With rev-vdW-DF2, we obtain for an ordered monolayer of the alkyne C14H26 (R-C≡CH → RCC* + ½ H2, R = dodecyl) on bare W(110) (4.72 molecules per nm², 1 per cell) (remark: not checked against measurements) a reaction energy per molecule relative to the uncoated surface and gas-phase molecules (negative = favorable) of -4.63 eV, a grafting energy per unit area from the vapour onto the ungrafted surface (negative = favourable) of -21.8 eV/nm² and a φ (uncoated substrate) of 5.07 eV.
Calculations on an ordered monolayer of the thiol C11H24OS (R-SH → RS* + ½ H2, R = 11-hydroxyundecyl) on unmodified copper (100) (packing density 4.51 molecules/nm², 2 per supercell) with rev-vdW-DF2 (remark: not checked against measurements; without the metal adatoms that real thiolates bind) yield a reaction energy per molecule relative to the uncoated surface and gas-phase molecules (negative = favorable) of -2.37 eV and a grafting energy per unit area from the vapour onto the ungrafted surface (negative = favourable) of -10.7 eV/nm².
Calculations on an ordered monolayer of the thiol C6H6S (R-SH → RS* + H*, R = phenyl, H* on a surface anion) on clean (-111) surface of monoclinic HfO2 (packing density 4.58 molecules/nm², 2 per supercell) with optB88-vdW on rev-vdW-DF2 geometries (remark: not checked against measurements; protons moved, so the layer isn't quite the equation's product) yield a reaction energy per molecule relative to the uncoated surface and gas-phase molecules (negative = favorable) of -1.52 eV.
With BEEF-vdW on rev-vdW-DF2 geometries, we obtain for an ordered monolayer of the alcohol C18H38O (R-OH → RO* + H*, R = octadecyl, H* on a surface anion) on bare α-Al2O3(0001) (3.41 molecules per nm², 2 per cell) (remark: not checked against measurements) a reaction energy per molecule relative to the uncoated surface and gas-phase molecules (negative = favorable) of -2.63 eV.